Simulation summary

Compound  System  Theory  Mean density of states in a window of roughly ±0.4 eV centred on E_F [states/eV per atom]
L12 Ni3Ge  Pb substitutional on Ge, site fraction 1/8  DFT (LDA)  0.738